Simulation summary

| compound | symmetry | system | method | remark | result | lab value |
|---|---|---|---|---|---|---|
| V2Si3C5 | P3m1, No. 156 | - | GGA-PBE | - | average DOS within approximately ±0.4 eV of the Fermi level 0.392 states/eV per atom; spin polarization P close to the Fermi level 7.65 %; largest local magnetic moment (spin contribution) 0.125 Bohr magnetons | - |
| ZrPtSi | Pnma | - | GGA-PBEsol | doubtful: it includes the strain energy of another functional's geometry | E_form -1.23 eV/atom | - |
| zinc oxide (ZnO) | P4_2/mnm, No. 136 | Ag_Zn, 1 in 16 | GGA-PBEsol | - | a-axis lattice constant 5.585 Å; c lattice constant 3.237 Å; average bond length at the dopant site (4 nearest neighbors) 2.203 Å; change in average atomic volume 1.713 % | - |
| Mo | - | (001) surface, 11.0 Å film | RPBE | doubtful: it includes the strain energy of another functional's geometry | γ_surf 3.13 J/m^2 | Mo (Im-3m): mean surface energy 2.6 J/m² |